compound & space group & measured & method & result \\
\hline
LiRhSiO4 & Pnma, orthorhombic & - & r2SCAN & magnetization M 0.00 Bohr magnetons per atom \\
copper sulfide Cu$_{2}$S & Fm$\bar{3}$m & Cu2S (α): formation enthalpy = -79.5 kJ/mol, or -0.275 eV/atom (298.15 K) & PBE & formation enthalpy -0.04 eV per atom \\
lanthanum indium telluride LaInTe$_{2}$ & R$\bar{3}$m & - & HSE06 & magnetization M 0.00 Bohr magnetons per atom \\
TiSi$_{2}$O$_{6}$ & C2 & - & r2SCANh & theoretical minimum direct band gap 5.89 eV; ρ 2.60 g cm⁻³; energy relative to the most stable decomposition products 54 meV atom⁻¹ \\
Eu$_{2}$SeCl$_{2}$ & P$\bar{3}$m1 & - & r2SCAN+U, with Eu²⁺ and U = 5 eV & r2SCAN+U energy of the lowest unoccupied 4f state 11.1 eV; position of the highest occupied 4f level (r2SCAN+U) 0.8 eV \\
BiMnO3 & P21/c & BiMnO3 (perovskite): density = 8.43 g/cm³ (from unit-cell volume) & r2SCAN+U & ρ 8.40 g cm⁻³; energy relative to the most stable decomposition products 22 meV atom⁻¹ \\
BiSI & F-43m & BiSI (Pnma): optical gap = 1.58 eV (light polarised E perpendicular to c) & r2SCAN & theoretical E$_{gap}$ 2.22 eV \\
CsPbTaO4 & Cm & - & HSE06 & theoretical minimum direct band gap 3.75 eV \\
Ti-In-Bi compound Ti$_{6}$InBi & Pm$\bar{3}$ & - & PBE & formation enthalpy -0.12 eV per atom \\
Ca(OH)2 & P-3m1 & - & HSE06 & theoretical E$_{gap}$ 6.13 eV \\
SbSeCl & R-3m & - & optB86b-vdW & formation enthalpy -0.60 eV per atom \\
Pb$_{3}$PF$_{11}$ & P1 & - & r2SCAN+rVV10 & ρ 6.83 g cm⁻³; E$_{coh}$ 4.24 eV per atom \\